DFT results

According to DFT-HSE06, SrCa3O12 in C2 has a mean distance from Sr to its 12 nearest neighbours of 2.750 Å and a mean distance from Ca to its 12 nearest neighbours of 2.679 Å.

According to DFT-HSE06, LiBa2Sr2Bi3O12 in Fmmm has a mean distance from Sr to its 12 nearest neighbours of 2.955 Å.

At the DFT-r2SCAN level, SrCaTa2N2O4 in Pm shows a mean distance from Sr to its 12 nearest neighbours of 2.861 Å and a mean distance from Ca to its 12 nearest neighbours of 2.858 Å.

At the DFT-PBEsol level, BaSrIrBiO6 in P1 shows a mean distance from Sr to its 12 nearest neighbours of 2.972 Å.